{"compound": "Cr3Si", "space_group": "Pm-3n", "system": "Y substituting for Cr, 1 in 24", "method": "mBEEF", "substitution energy [eV]": 3.89}
{"compound": "rhombohedral Ca2Rh3Pt", "space_group": "R-3m, rhombohedral", "system": "magnesium dopant on a calcium site, substitution level 1/8", "method": "optB88-vdW", "remark": "doubtful: it includes the strain energy of another functional's geometry", "substitution energy [eV]": 0.95}
{"compound": "monoclinic GaAl6P6Sb", "space_group": "Cm, monoclinic", "system": "mercury dopant on an aluminum site (site 4 of 6), substitution level 1/18", "method": "PBEsol+D3", "remark": "doubtful: it includes the strain energy of another functional's geometry", "substitution energy [eV]": 0.68}
{"compound": "chalcopyrite CuInTe2", "system": "lutetium dopant on an indium site, substitution level 1/8", "method": "r2SCAN+SOC", "remark": "doubtful", "substitution energy [eV]": -1.61}
{"compound": "AgHg2AlS4", "space_group": "I-42m", "system": "Cd substituting for Ag, 1 in 5", "method": "MACE-MPA-0 (machine-learned potential)", "substitution energy [eV]": -0.45}
{"compound": "monoclinic GaAl7P3As5", "space_group": "Pm, monoclinic", "system": "zinc dopant on an aluminum site (site 6 of 7), substitution level 1/14", "method": "HSE06", "remark": "doubtful: it includes the strain energy of another functional's geometry", "substitution energy [eV]": 1.69}
{"compound": "cubic ZrCo2Zn", "space_group": "Fm-3m, cubic", "system": "nickel dopant on a cobalt site, substitution level 1/16", "method": "PBEsol", "substitution energy [eV]": -0.14}
{"compound": "tetragonal CsCu4S3", "space_group": "P4/mmm, tetragonal", "system": "cobalt dopant on a copper site, substitution level 1/16", "method": "LDA", "remark": "doubtful: it includes the strain energy of another functional's geometry", "substitution energy [eV]": 0.34}
{"compound": "beta-WSi2", "system": "arsenic dopant on a tungsten site, substitution level 1/9", "method": "r2SCAN+rVV10", "substitution energy [eV]": 4.75}
{"compound": "tetragonal HfCu2", "space_group": "I4/mmm, tetragonal", "system": "manganese dopant on a hafnium site, substitution level 1/9", "method": "r2SCAN", "substitution energy [eV]": 0.21}
{"compound": "monoclinic Fe5Al6", "space_group": "C2/m, monoclinic", "system": "manganese dopant on an iron site (8-fold site), substitution level 1/15", "method": "PBEsol", "substitution energy [eV]": 0.45}
{"compound": "AlB2-type MgB2", "space_group": "P6/mmm", "system": "Zn substituting for Mg, 1 in 24", "method": "r2SCAN", "substitution energy [eV]": 1.34}
{"compound": "π-Mg3FeAl9Si5", "system": "copper dopant on an aluminum site (3-fold site), substitution level 1/18", "method": "PBEsol", "substitution energy [eV]": 0.26}
{"compound": "orthorhombic Ba2Pt4Ga3Sb", "space_group": "C222, orthorhombic", "system": "silver dopant on a platinum site (site 1 of 3), substitution level 1/12", "method": "r2SCAN", "substitution energy [eV]": 1.12}
{"compound": "rhombohedral GeSb2Te4", "space_group": "R3m, rhombohedral", "system": "selenium dopant on a germanium site, substitution level 1/4", "method": "LDA", "remark": "doubtful: it includes the strain energy of another functional's geometry", "substitution energy [eV]": 1.01}
{"compound": "orthorhombic MgZrRh", "space_group": "Pnma, orthorhombic", "system": "palladium dopant on a rhodium site, substitution level 1/8", "method": "r2SCAN", "substitution energy [eV]": 0.20}
{"compound": "α-Zn3P2", "space_group": "P42/nmc", "system": "Se substituting for Zn (site 3 of 3), 1 in 24", "method": "HSE06", "remark": "doubtful: it includes the strain energy of another functional's geometry", "substitution energy [eV]": 1.62}
{"compound": "hexagonal Pt2Si3", "space_group": "P63/mmc, hexagonal", "system": "rhenium dopant on a silicon site (4-fold site), substitution level 1/18", "method": "HSE06", "remark": "doubtful: it includes the strain energy of another functional's geometry", "substitution energy [eV]": 3.10}
{"compound": "alpha-Co", "space_group": "P63/mmc, hexagonal", "system": "substitutional zirconium, substitution level 1/36", "method": "r2SCAN", "substitution energy [eV]": 0.69}
{"compound": "hexagonal Y3Ge5", "space_group": "P-62c, hexagonal", "system": "lutetium dopant on an yttrium site, substitution level 1/12", "method": "PET-OMat-S (machine-learned potential)", "substitution energy [eV]": 0.33}
{"compound": "tetragonal In7P5As2", "space_group": "I-4m2, tetragonal", "system": "lead dopant on an indium site (site 2 of 4), substitution level 1/14", "method": "LDA", "remark": "doubtful: it includes the strain energy of another functional's geometry", "substitution energy [eV]": 1.26}
{"compound": "orthorhombic Zn3SSeTe", "space_group": "Imm2, orthorhombic", "system": "iodine dopant on a selenium site, substitution level 1/5", "method": "r2SCAN", "substitution energy [eV]": 2.16}
{"compound": "orthorhombic LaAuSTe", "space_group": "Pbcm, orthorhombic", "system": "bromine dopant on a sulfur site, substitution level 1/8", "method": "r2SCAN", "substitution energy [eV]": 0.67}
{"compound": "triclinic ZnIn2S2Se2", "space_group": "P1, triclinic", "system": "arsenic dopant on a sulfur site (site 2 of 2), substitution level 1/10", "method": "SevenNet-0 (machine-learned potential)", "substitution energy [eV]": 1.18}